DFT results

crystal & symmetry & functional & remark & average volume per atom [Å³ per atom] \\
\hline
Ta2RuAl3 & R-3m & rev-vdW-DF2 & - & 15.4 \\
rhombohedral TiAl₄ & R3̄m, #166 & DFT-HSE06 & - & 16.5 \\
tetragonal Hf₄Nb₄Ni₃Pd & I4mm, #107 & DFT-r2SCAN & - & 17.1 \\
monoclinic LuScCCl₂ & P2/m, #10 & rVV10 & doubtful: it relaxed to a cell whose proportions differ from the given one's by over 8% & 19.4 \\